Task: estimate the HSE06 result for C on B's site in BN (F-43m) (charge 0, spin 1/2, about C3v symmetry, nucleus: B with 4 N at 1.55 to 1.60 Å, 2.56 Å from the atom with the most spin, mean of 6 alike) (remark: this charge is never the stable one).
Answer: quadrupole coupling eQVzz/h of ¹¹B 0.46 MHz, field-gradient asymmetry η 0.43, net spin on the atom (in its Voronoi cell) 0.009 electrons, net s spin on the atom (in its PAW sphere) 0.001 electrons and net p spin on the atom (in its PAW sphere) 0.005 electrons